First-principles data

[r2SCAN] AgMoBr6 [R-3]: Curie temperature TC = 368 K, mean-field estimate of the ordering temperature = 435 K, paramagnetic Curie temperature θp = 435 K, spin-wave stiffness constant D = 2260 meV Å², Aex = 4.2 pJ/m
[r2SCAN] Sc6RuGe2 [P-62m]: Curie temperature TC = 29 K
[r2SCAN] KNaIrBr6 [P312]: Curie temperature TC = 69 K, mean-field estimate of the ordering temperature = 100 K, paramagnetic Curie temperature θp = 100 K, spin-wave stiffness constant D = 336 meV Å², Aex = 0.47 pJ/m
[r2SCAN+U] Eu3V2O8 [C2]: Curie temperature TC = 16 K, mean-field estimate of the ordering temperature = 29 K, paramagnetic Curie temperature θp = 21 K, energy span of the magnon dispersion = 4.2 meV, spin-wave stiffness constant D = 3.0 meV Å², Aex = 0.14 pJ/m
[r2SCAN] Ti2MnGa2 [P4/mbm]: Curie temperature TC = 636 K
[r2SCAN] Hf3Fe2Zn3 [P-62m]: Curie temperature TC = 638 K, spin-wave stiffness constant D = 548 meV Å², Aex = 5.4 pJ/m
[r2SCAN+U] Fr2EuF4 [I4/mmm]: Curie temperature TC = 1.4 K, mean-field estimate of the ordering temperature = 2.6 K, paramagnetic Curie temperature θp = 2.6 K, energy span of the magnon dispersion = 0.37 meV, spin-wave stiffness constant D = 0.42 meV Å², Aex = 0.01 pJ/m
[r2SCAN] MoCrGaC [P-6m2]: Curie temperature TC = 269 K, mean-field estimate of the ordering temperature = 754 K, paramagnetic Curie temperature θp = 754 K, energy span of the magnon dispersion = 419 meV